Computed values

According to DFT-PBEsol, C3 Ta2 Zr1 in C2/c, #15 has an atomic volume of 11.4 Å³ per atom.

According to DFT-PBEsol, ordered AlP₀.₂Sb₀.₈ in Imm2, #44 (remark: doubtful) has an average electronic part of the relative permittivity of 11.59 and a zero-frequency electronic refractive index (directional average) of 3.405.

According to DFT-HSE06, Fe on the Cu site in lautite (CuAsS) (1 in every 8 substituted) (remark: doubtful: it includes the strain energy of another functional's geometry) has a ΔE_sub of 0.19 eV.

At the DFT-HSE06 level, Au3 Cu7(100) in C2/m, #12 (film thickness 6.6 Å) shows a mean density of states in a window of roughly ±0.2 eV centred on EF of 0.247 states/eV per atom.

According to DFT (LDA), Ga2 Se1 Si1(110) in I4̄2d, #122 (film thickness 6.0 Å) (remark: doubtful: it includes the strain energy of another functional's geometry) has a surface energy per unit area of 0.82 J/m^2.

According to BEEF-vdW, ordered Si₂Se₀.₇₅S₀.₂₅ in Cm, #8 has a G_Hill of 18.61 GPa, a Hill Young's modulus EH of 45.26 GPa, a highest Gamma-point phonon wavenumber of the calculated cell of 524.2 cm-1, an energy of mixing ΔE_mix (reference states: Si₂Se and Si₂S, both in space group Cmcm) of -0.137 meV/atom and a Poisson's ratio (Hill) of 0.216.

At the DFT-HSE06 level, Al3 Ir1 Pt2 in I4/mmm, #139 shows a mean density of states in a window of roughly ±0.4 eV centred on EF of 0.172 states/eV per atom.

According to vdW-DF-cx, a neutral vacant Ga site (site 1 of 4) in Al5 Cd1 Ga5 O16 in Cm, #8 (27-site supercell, all Δμ = 0 relative to the elemental phases) (remark: doubtful: it includes the strain energy of another functional's geometry) has a formation enthalpy of 8.79 eV.

According to DFT-r2SCAN, Co on the Mg site in ilmenite-type magnesium metasilicate (1 in every 8 substituted) has a total spin moment per cell of 3 μ_B and a maximum local spin moment of 2.592 μ_B.

At the r2SCAN+rVV10 level, Cu on the Mn site (next to 3 Br and 3 Cl) in ordered MnClBr₀.₅I₀.₅ in Cm, #8 (1 in every 8 substituted) (remark: doubtful) shows a ΔE_sub of 2.71 eV.

At the DFT-PBEsol level, Lu on the Pt site in PtCoO₂ delafossite (1 in every 7 substituted) shows a mean density of states in a window of roughly ±0.4 eV centred on EF of 0.289 states/eV per atom.

At the DFT-HSE06 level, F6 Mo1 Zn1(112̄0) in R3̄, #148 (film thickness 10.4 Å) shows a net spin moment of 0.25 μ_B/atom.